Simulation summary

ZnGaNO (Pmc21, no. 26), neutral point defect Zn_Ga, simulation box of 32 atoms | DFT (PBEsol) (remark: doubtful: the moment doesn't fit the electron count, so bands are partly filled on this k-mesh) | cell spin magnetic moment: 0.524 μB | largest atomic spin magnetic moment: 0.072 μB
Mn3Fe, (0001)-oriented slab, approximately 12 Å in thickness, {0001}-oriented in the parent hexagonal frame, tin in place of the outermost iron | DFT (PBEsol) | electron work function: 4.35 eV